Computed values

At the ωB97M-V//r²SCAN+rVV10 level, the reaction Ru(dmbd)(CO)3 → Ru(dmbd)(CO)2* + CO (Ru(dmbd)(CO)3 = tricarbonyl(2,3-dimethylbutadiene)ruthenium) at a full inhibitor layer of acetic acid (bound by AcOH + OH* → C2H3O2* + H2O; 3.4 per nm²), less one molecule per cell, on amorphous SiO2 with 4.1 OH per nm² (1.45 nm² cell) (remark: not checked against measurements; one patch of a glass that a learned potential made; the slab has a lower form) shows an apparent activation energy relative to the separated reactants of 0.80 eV, an activation energy from the adsorbed state of 1.58 eV, a ΔE, separated reactants → adsorbed products of 0.68 eV and a reaction energy from the separated reactants to the separated products of 0.85 eV.